DFT results

Task: estimate the r2SCAN result for ordered ScAs0.8P0.2 (space group I4/m, tetragonal).
Answer: formation energy per atom -1.6 eV atom⁻¹

Q: What does r2SCAN+rVV10 give for Cr1 Na2 Te6 Ti2 (space group P-1, triclinic)?
A: The formation energy per atom is -0.8 eV atom⁻¹.

Q: What does r2SCAN+U give for Co1 Np3 O12 Tl2 (space group P-1, triclinic)?
A: The formation energy per atom is -2.2 eV atom⁻¹.

Q: What does r2SCAN give for Ru1 Si1 Ta1 (space group Ima2, orthorhombic)?
A: The formation energy per atom is -0.7 eV atom⁻¹.